Simulation summary

Task: estimate the DFT-PBEsol result for SrScAs [P4/nmm, No. 129].
Answer: incompressibility 23 GPa

Task: estimate the HSEsol result for PdAuIn$_4$ [P4/mmm, No. 123].
Answer: incompressibility 91 GPa

Q: What does DFT-HSE06 give for MoTaW$_4$ [Cmmm, No. 65]?
A: The incompressibility is 301 GPa.

Task: estimate the SevenNet-0 (machine-learned potential) result for Sc$_5$GaN$_6$ [Pmmm, No. 47].
Answer: incompressibility 200 GPa

Task: estimate the rVV10 result for Ta$_2$W$_2$S$_7$Se [P3m1, No. 156].
Answer: incompressibility 56 GPa

Q: What does HSE03 give for Zr$_3$In [P6$_3$/mmc, No. 194]?
A: The incompressibility is 101 GPa.

Task: estimate the PET-OMAD-S (machine-learned potential) result for Hf$_3$InN [Cmcm, No. 63].
Answer: incompressibility 138 GPa

Task: estimate the MACE-MPA-0 (machine-learned potential) result for Ti3Pt2CoAl3 [P-62m].
Answer: incompressibility 157 GPa

Q: What does DFT-PBEsol give for RuNi3Al4 [P4/mmm]?
A: The incompressibility is 182 GPa.

Task: estimate the Stillinger-Weber (force field) result for Cd$_4$S$_3$Te [Pm, No. 6].
Answer: incompressibility 56 GPa

Q: What does PET-MAD-S 1.6 (machine-learned potential) give for Cd2MgSeTe2 [Cm]?
A: The incompressibility is 40 GPa.

Q: What does DFT-PBEsol give for Mg3MoAs4 [Pmn21]?
A: The incompressibility is 49 GPa.

Task: estimate the DFT-PBEsol result for W$_4$Rh [R$\bar{3}$m, No. 166].
Answer: incompressibility 306 GPa

Task: estimate the DFT-PBEsol result for K3TlF4 [Pm-3m].
Answer: incompressibility 35 GPa

Task: estimate the DFT-PBEsol result for Hf$_3$ZrH$_8$ [I4/mmm, No. 139].
Answer: incompressibility 153 GPa

Task: estimate the DFT-PBEsol result for Sn$_2$Cd$_3$S$_2$Te$_3$ [R$\bar{3}$m, No. 166].
Answer: incompressibility 59 GPa

Task: estimate the DFT-PBEsol result for InBN$_2$ [I$\bar{4}$2d, No. 122].
Answer: incompressibility 229 GPa

Task: estimate the MACE-MPA-0 (machine-learned potential) result for KIrSe$_2$ [P$\bar{3}$m1, No. 164].
Answer: incompressibility 54 GPa

Q: What does DFT-PBEsol give for MgTiRhAl [F-43m]?
A: The incompressibility is 140 GPa.

Q: What does DFT-PBEsol give for HgZnS$_2$ [Pmc2$_1$, No. 26]?
A: The incompressibility is 68 GPa.

Task: estimate the DFT-PBEsol result for TiRuZnSn [I$\bar{4}$m2, No. 119].
Answer: incompressibility 162 GPa

Q: What does DFT-r2SCAN give for SrPtSi$_3$ [I4mm, No. 107]?
A: The incompressibility is 107 GPa.

Task: estimate the PET-OMat-S (machine-learned potential) result for CdSc2SeTe3 [P1].
Answer: incompressibility 17 GPa

Q: What does PET-OMAD-S (machine-learned potential) give for BaCaPbBi [Pmmm, No. 47]?
A: The incompressibility is 31 GPa.

Q: What does DFT-PBEsol give for CaIrPtSi2 [I-4m2]?
A: The incompressibility is 151 GPa.

Q: What does SevenNet-0 (machine-learned potential) give for BaGe$_2$Sn$_3$ [P6/mmm, No. 191]?
A: The incompressibility is 40 GPa.

Q: What does DFT-PBEsol give for PbSn$_2$ZnSe$_3$S [Cm, No. 8]?
A: The incompressibility is 30 GPa.

Q: What does DFT-PBEsol give for NaHHfF$_6$ [P1, No. 1]?
A: The incompressibility is 16 GPa.

Q: What does EAM (force field) give for Ti$_3$WAl$_2$ [P$\bar{3}$m1, No. 164]?
A: The incompressibility is 119 GPa.

Q: What does DFT-PBEsol give for CaSr$_2$Sb$_2$ [P$\bar{3}$m1, No. 164]?
A: The incompressibility is 34 GPa.

Q: What does PET-MAD-S 1.6 (machine-learned potential) give for Ga2AlAsBi2 [P3m1]?
A: The incompressibility is 48 GPa.

Q: What does DFT-HSE06 give for Pb$_4$CGe$_3$ [P3m1, No. 156]?
A: The incompressibility is 22 GPa.